When a two-dimensional (2D) nanosheet of NbSeSi (space group P4/nmm) (1 layer) is calculated with r2SCAN+D3(BJ), the formation energy from the elements is -0.71 eV/atom. When Ni substituting for Sb (3-fold site) in Sb2AsS2 (space group C2/m) (1 in 12) is calculated with r2SCAN+rVV10, the a-axis lattice constant is 10.65 angstrom, the unit-cell edge length b is 3.935 angstrom, the c lattice constant is 12.27 angstrom, the average distance from the impurity site to the 3 nearest atoms is 2.300 angstrom and the change in cell volume per atom is -2.969 %. When F6PdRb (space group R-3m) is calculated with DFT (PBEsol), the stiffness matrix element C33 is 31.84 GPa, the stiffness matrix element C44 is 3.36 GPa, the polycrystalline Poisson's ratio ν (Hill average) is 0.329, the polycrystalline longitudinal sound velocity is 2.501 km s⁻¹, the shear sound speed (polycrystalline) is 1.263 km s⁻¹ and the Debye temperature (elastic) is 166.8 K. When HfOZr (11-20) (space group P3m1) (8.1 Å film) is calculated with vdW-DF2, the mean density of states in a window of roughly ±0.2 eV centred on E_F is 0.656 states/eV per atom. When FeLiMgO3 (space group C2) is calculated with HSE06 hybrid DFT, the calculated largest energy gap near the Fermi level is 3.516 eV, the calculated HOMO-LUMO energy gap ΔE_HL is 3.516 eV and the maximum site-projected spin moment is 4.142 Bohr magnetons. When Ga_Sb in La2Sb2Y (space group P4/mbm) (1 in 16) is calculated with r2SCAN meta-GGA, the mean density of states in a window of roughly ±0.4 eV centred on E_F is 0.789 states/eV per atom. When the (11-20) surface of HgInPSe (space group R3m) (12.6 Å film) is calculated with r2SCAN+SOC (remark: doubtful: it includes the strain energy of another functional's geometry), the surface energy per unit area is 0.43 J/m². When O2Si (space group Ibam) is calculated with LAK, the calculated largest energy gap near the Fermi level is 6.097 eV and the calculated HOMO-LUMO energy gap ΔE_HL is 6.097 eV. Experimentally, O2Si (phase not stated) has a band gap of 9.0 eV (indirect). We ran DFT (PBEsol) on the (311) surface of NiSi2 (space group Fm-3m) (4.9 Å film) and found that its work function φ is 4.85 eV. Experiment gives NiSi2 (Fm-3m) a work function of 5.03 eV. We ran DFT (PBEsol) on CuGaPt2 (100) (space group I4/mmm) (9.9 Å film) and found that its work function φ is 5.03 eV. We ran DFT (PBEsol) on a neutral Au vacancy in Ba8Au2AgP (space group P2/m) (24-atom cell) and found that its average outward displacement of the defect's nearest neighbors is 0.042 angstrom and its maximum host-atom displacement Δr_max is 0.066 angstrom. We ran DFT (PBEsol) on a neutral Cu-on-Ga antisite (3-fold site) in La2Cu3Ga6 (space group P31m) (33-atom cell, from the pure elements) and found that its formation enthalpy is 1.00 eV. When Ag3Sc2 (space group I4/mmm) is calculated with r2SCAN meta-GGA, the mean density of states in a window of roughly ±0.4 eV centred on E_F is 0.636 states/eV per atom, the modulus of rigidity (Hill average) is 31.53 GPa, the Young's modulus (Voigt–Reuss–Hill average) is 85.01 GPa, the stiffness matrix element C11 is 111.3 GPa, the stiffness matrix element C12 is 93.05 GPa and the stiffness matrix element C13 is 75.74 GPa. We ran r2SCAN meta-GGA on neutral Rh_Mg in MgRh4TiZn2 (space group P4/mmm) (32-atom cell) and found that its average outward displacement of the defect's nearest neighbors is -0.017 angstrom and its maximum host-atom displacement Δr_max is 0.018 angstrom. We ran DFT (PBEsol) on S_O in F3Nb2O2 (space group C2/c) (1 in 8) and found that its mean density of states in a window of roughly ±0.4 eV centred on E_F is 0.378 states/eV per atom. When ordered In0.2Ga0.8P (space group I-4m2) is calculated with OFR2 (remark: doubtful: it includes the strain energy of another functional's geometry), the formation energy from the elements is -0.42 eV/atom. We ran SevenNet-0 (machine-learned potential) on Hf3VN (space group Cmcm) and found that its volume is 16.7 A^3/atom. We ran r2SCAN meta-GGA on MoNb (space group Fd-3m) and found that its volume is 16.6 A^3/atom. We ran DFT (PBEsol) on Al4Ge2La3 (space group C2/m) and found that its volume is 23.4 A^3/atom. We ran r2SCAN+D3(BJ) on In5Ga3Se5S3 (space group Cm) and found that its a-axis lattice constant is 33.63 angstrom, its unit-cell edge length b is 3.854 angstrom, its c lattice constant is 6.675 angstrom and its lattice angle β of the conventional cell is 101.0 °. We ran rVV10 on Cu_Ta (site 2 of 2) in Se3Ta (space group P2_1/m) (1 in 8) and found that its substitution energy E_sub is 3.18 eV. We ran N12 on In3S4 (space group I4_1/amd) and found that its mean density of states in a window of roughly ±0.4 eV centred on E_F is 0.346 states/eV per atom. We ran r2SCAN+rVV10 on a sheet of CaTlBr3 (space group P21/m) (2 layers) (remark: doubtful) and found that its electron band mass is 0.88 m₀. When a two-dimensional (2D) nanosheet of O5SeU (space group P2_1/m) (2 layers) is calculated with rVV10, the calculated bandgap energy is 1.99 eV.